Simulation summary

According to LAK on r2SCAN geometries, a Zn atom (bonded to 4 O; 3.23 Å from the defect) at an O vacancy holding one H (charge -1; as H on metal; the missing O was bonded to 1 In and 3 Zn; nearest metals Zn at 1.9 Å, Zn at 2.1 Å, Zn at 2.1 Å, In at 2.2 Å and Zn at 3.1 Å) in amorphous In-Zn-O with In:Zn = 1:3 (remark: such values missed their lab check; a learned potential made the glass; it may ionize in a larger cell; metals trap two of the electrons, and in HSE06 such forms are almost never as stable as charge +1) has a quadrupole coupling C_Q of ⁶⁷Zn of -27.1 MHz.
According to r2SCAN, a Zn atom (bonded to 5 O; 3.12 Å from the defect) at an O vacancy (charge 0; the missing O was bonded to 4 Zn; nearest metals Zn at 1.6 Å, Zn at 1.7 Å, Zn at 1.9 Å, Zn at 2.4 Å and Zn at 3.1 Å) in amorphous Ga-Zn-O with Ga:Zn = 1:5 (remark: such values missed their lab check; a learned potential made the glass) has a quadrupole coupling C_Q of ⁶⁷Zn of -14.8 MHz and a field-gradient asymmetry η of 0.17.
At the r2SCAN level, a Zn atom (bonded to 4 O; 2.73 Å from the defect) at interstitial H (charge -1; as a hydroxyl; nearest metals Ga at 2.4 Å, Ga at 2.6 Å, Zn at 2.7 Å, Ga at 2.8 Å and In at 3.0 Å) in amorphous In-Ga-Zn-O (In:Ga:Zn = 1:4:1) (remark: such values missed their lab check; a learned potential made the glass; it may ionize in a larger cell; metals trap two of the electrons, and in HSE06 such forms are almost never as stable as charge +1) shows a quadrupole coupling C_Q of ⁶⁷Zn of 16.6 MHz and a field-gradient asymmetry η of 0.34.
At the r2SCAN level, a Zn atom (bonded to 3 O; 3.95 Å from the defect) at an O vacancy with one H 2.2 Å away (charge -1; as H on metal; the missing O was bonded to 1 Ga and 2 Zn; the metals nearest to the vacant site are In at 1.6 Å, In at 1.8 Å, Ga at 2.5 Å, Zn at 2.6 Å and Zn at 3.2 Å) in amorphous In-Ga-Zn-O (In:Ga:Zn = 2:1:3) (remark: such values missed their lab check; a learned potential made the glass; the structure isn't a minimum in HSE06; metals trap two of the electrons, and in HSE06 such forms are almost never as stable as charge +1; includes a lasting rearrangement of the glass) shows a quadrupole coupling C_Q of ⁶⁷Zn of 50.6 MHz and a field-gradient asymmetry η of 0.09.